Fe3Mo(SO4)6 in R3 / r2SCAN / magnetic moment 0.35 μB per atom